Calculated properties

GaLa (P2₁/m) by HSE03 -> electronic density of states near the Fermi level (within about 0.4 eV) 0.835 states/eV per atom
HfMn₃Ti₂V₆ (Immm) by BEEF-vdW -> electronic density of states near the Fermi level (within about 0.4 eV) 1.055 states/eV per atom